Calculated properties

With r²SCAN, we obtain for RuY$_2$Zn$_4$ (space group P4/nmm) a stiffness matrix element C$_{11}$ of 174 GPa, a stiffness matrix element C$_{12}$ of 65.7 GPa, a stiffness matrix element C$_{13}$ of 63.8 GPa, a stiffness matrix element C$_{33}$ of 155 GPa, a stiffness matrix element C$_{44}$ of 48.6 GPa and a stiffness matrix element C$_{66}$ of 74.2 GPa.
With r²SCAN, we obtain for Co$_3$Rh$_3$V$_2$ (space group Pmmm) a stiffness matrix element C$_{44}$ of 185 GPa, a stiffness matrix element C$_{55}$ of 160 GPa and a stiffness matrix element C$_{66}$ of 158 GPa.
Calculations on V5SiC2 (space group I4/mcm) with r²SCAN yield a stiffness matrix element C$_{11}$ of 506 GPa, a stiffness matrix element C$_{12}$ of 153 GPa, a stiffness matrix element C$_{13}$ of 124 GPa, a stiffness matrix element C$_{33}$ of 485 GPa, a stiffness matrix element C$_{44}$ of 194 GPa and a stiffness matrix element C$_{66}$ of 169 GPa.
Calculations on Bi$_2$Pd$_3$S$_2$ (space group C2/m) with r²SCAN yield a stiffness matrix element C$_{46}$ of 3.1 GPa.
Calculations on Ca2AlSn2 (space group C2/m) with r²SCAN yield a stiffness matrix element C$_{46}$ of -10.1 GPa.
Calculations on Sr4RhPd (space group C2/c) with r²SCAN yield a stiffness matrix element C$_{46}$ of 2.7 GPa.
Calculations on platinum monogermanide (space group C2/m) with r²SCAN yield a stiffness matrix element C$_{46}$ of -35.1 GPa.
Calculations on Ge$_3$LaTi (space group P6$_3$/mmc) with r²SCAN yield a stiffness matrix element C$_{11}$ of 204 GPa, a stiffness matrix element C$_{12}$ of 60.2 GPa, a stiffness matrix element C$_{13}$ of 46.1 GPa, a stiffness matrix element C$_{33}$ of 166 GPa and a stiffness matrix element C$_{44}$ of 62.1 GPa.